low-density amorphous InGaZnO4 (5.53 g/cm³), O atom (bonded to 3 In; 3.23 Å from the defect) at an O vacancy (charge 0; the missing O was bonded to 2 In and 2 Zn; nearest metals In at 1.6 Å, In at 1.9 Å, Zn at 2.4 Å, Zn at 3.1 Å and Ga at 3.6 Å) by LAK on r2SCAN geometries (remark: such values missed their lab check; a learned potential made the glass) => ¹⁷O C_Q 3.77 MHz
amorphous In-Ga-Zn oxide (In:Ga:Zn = 2:1:1), O atom (bonded to 1 In, 1 Ga and 1 Zn; 2.84 Å from the defect) at an O vacancy (charge 0; the missing O was bonded to 1 In, 1 Ga and 1 Zn; nearest metals Ga at 1.5 Å, In at 1.7 Å, Zn at 2.0 Å, Ga at 3.1 Å and Zn at 3.5 Å) by r²SCAN (remark: such values missed their lab check; a learned potential made the glass) => ¹⁷O C_Q 6.30 MHz, EFG tensor asymmetry 0.31
In-Ga-Zn oxide (amorphous, 3:1:1 metal atomic ratio), O atom (bonded to 4 In; 3.97 Å from the defect) at interstitial H (charge -1; as a hydroxyl; nearest metals In at 2.5 Å, Zn at 2.7 Å, In at 2.7 Å, In at 2.8 Å and In at 3.1 Å) by r²SCAN (remark: such values missed their lab check; a learned potential made the glass; it may ionize in a larger cell; metals trap two of the electrons, and in HSE06 such forms are almost never as stable as charge +1; includes a lasting rearrangement of the glass) => ¹⁷O C_Q 3.35 MHz, EFG tensor asymmetry 0.51
indium gallium oxide (amorphous, 3 In per 1 Ga), O atom (bonded to 2 In and 1 Ga; 3.51 Å from the defect) at an O vacancy (charge +2; the missing O was bonded to 1 In and 2 Ga; nearest metals Ga at 2.0 Å, Ga at 2.1 Å, In at 2.2 Å, Ga at 3.2 Å and In at 3.2 Å) by LAK on r2SCAN geometries (remark: such values missed their lab check; a learned potential made the glass) => ¹⁷O C_Q 3.89 MHz
gallium zinc oxide (amorphous, 5 Ga per 1 Zn), O atom (bonded to 3 Ga; 2.50 Å from the defect) at interstitial H (charge -1; as H on metal; nearest metals Ga at 1.5 Å, Ga at 1.8 Å, Ga at 3.0 Å, Ga at 3.1 Å and Ga at 3.2 Å) by HSE06 on r2SCAN geometries (remark: such values missed their lab check; a learned potential made the glass; usually not the lowest form at this charge; the sign means little, as η is near 1) => ¹⁷O C_Q 4.19 MHz
In-Ga-Zn oxide (amorphous, 5:1:6 metal atomic ratio), O atom (bonded to 1 In and 3 Zn at 1.97 to 2.18 Å), pristine, quenched model 2 by LAK on r2SCAN geometries (remark: such values missed their lab check; a learned potential made the glass) => ¹⁷O C_Q 1.39 MHz
amorphous In-Zn oxide (In:Zn = 1:1), O atom (bonded to 4 In; 3.28 Å from the defect) at an O vacancy (charge +2; the missing O was bonded to 3 In and 1 Zn; nearest metals In at 2.1 Å, Zn at 2.5 Å, In at 2.6 Å, In at 2.6 Å and In at 3.5 Å) by HSE06 on r2SCAN geometries (remark: such values missed their lab check; a learned potential made the glass; includes a lasting rearrangement of the glass) => ¹⁷O C_Q -2.58 MHz
In-Ga-Zn oxide (amorphous, 1:2:1 metal atomic ratio), O atom (bonded to 3 In and 1 Zn; 2.93 Å from the defect) at an O vacancy (charge 0; the missing O was bonded to 3 In and 1 Ga; nearest metals In at 1.3 Å, Ga at 2.0 Å, In at 2.4 Å, In at 2.5 Å and Zn at 3.1 Å) by HSE06 on r2SCAN geometries (remark: such values missed their lab check; a learned potential made the glass) => ¹⁷O C_Q 2.55 MHz
amorphous Ga2O3, O atom (bonded to 3 Ga; 3.39 Å from the defect) at interstitial H (charge +1; as a hydroxyl; nearest metals Ga at 2.3 Å, Ga at 2.3 Å, Ga at 2.8 Å, Ga at 2.8 Å and Ga at 3.2 Å) by LAK on r2SCAN geometries (remark: such values missed their lab check; a learned potential made the glass; the sign means little, as η is near 1) => ¹⁷O C_Q -3.79 MHz
In-Ga-Zn oxide (amorphous, 3:1:2 metal atomic ratio), O atom (neighbours In at 2.08 Å (which has 4 O), In at 2.17 Å (5 O), In at 2.33 Å (6 O), In at 2.35 Å (5 O); 2.71 Å from the defect) at an O vacancy holding one H (charge +1; as H on metal; the missing O was bonded to 3 In and 1 Ga; nearest metals In at 2.0 Å, In at 2.2 Å, In at 2.3 Å, Ga at 2.8 Å and Zn at 3.2 Å) by HSE06 on r2SCAN geometries (remark: such values missed their lab check; a learned potential made the glass) => ¹⁷O C_Q 5.27 MHz, EFG tensor asymmetry 0.29
In-Ga-Zn oxide (amorphous, 2:2:1 metal atomic ratio), O atom (bonded to 1 In and 2 Ga at 1.90 to 2.06 Å), pristine, quenched model 3 by HSE06 on r2SCAN geometries (remark: such values missed their lab check; a learned potential made the glass) => ¹⁷O C_Q 5.85 MHz
gallium zinc oxide (amorphous, 1 Ga per 5 Zn), O atom (bonded to 1 Ga and 3 Zn at 1.85 to 2.05 Å), pristine, quenched model 2 by r2SCAN with semicore states (remark: such values missed their lab check; a learned potential made the glass) => ¹⁷O C_Q -2.36 MHz
In-Ga-Zn oxide (amorphous, 5:1:3 metal atomic ratio), O atom (bonded to 2 In and 1 Zn; 1.71 Å from the defect) at interstitial H (charge +1; as a hydroxyl; nearest metals Zn at 2.4 Å, In at 2.6 Å, Ga at 2.6 Å, In at 2.8 Å and In at 3.1 Å) by HSE06 on r2SCAN geometries (remark: such values missed their lab check; a learned potential made the glass; the sign means little, as η is near 1) => ¹⁷O C_Q 4.69 MHz
In-Ga-Zn oxide (amorphous, 1:1:2 metal atomic ratio), O atom (bonded to 1 In and 3 Zn; 2.99 Å from the defect) at an O vacancy (charge +2; the missing O was bonded to 1 In and 3 Zn; nearest metals Zn at 2.0 Å, Zn at 2.0 Å, Zn at 2.3 Å, In at 2.4 Å and In at 3.3 Å) by HSE06 on r2SCAN geometries (remark: such values missed their lab check; a learned potential made the glass; includes a lasting rearrangement of the glass; the sign means little, as η is near 1) => ¹⁷O C_Q 2.34 MHz
In-Ga-Zn oxide (amorphous, 10:1:1 metal atomic ratio), O atom (bonded to 3 In and 1 Ga; 2.35 Å from the defect) at an O vacancy (charge 0; the missing O was bonded to 2 In and 1 Ga; nearest metals In at 1.7 Å, In at 1.8 Å, Ga at 2.2 Å, In at 3.6 Å and Zn at 3.8 Å) by r²SCAN (remark: such values missed their lab check; a learned potential made the glass; it may ionize in a larger cell) => ¹⁷O C_Q 2.78 MHz, EFG tensor asymmetry 0.81
indium zinc oxide (amorphous, 1 In per 5 Zn), O atom (neighbours Zn at 1.93 Å (which has 4 O), Zn at 1.95 Å (3 O), In at 2.01 Å (5 O); 2.89 Å from the defect) at an O vacancy holding one H (charge +1; as H on metal; the missing O was bonded to 4 Zn; nearest metals Zn at 1.8 Å, Zn at 1.8 Å, Zn at 2.4 Å, Zn at 2.9 Å and Zn at 3.1 Å) by LAK on r2SCAN geometries (remark: such values missed their lab check; a learned potential made the glass; the sign means little, as η is near 1) => ¹⁷O C_Q 3.71 MHz, EFG tensor asymmetry 0.98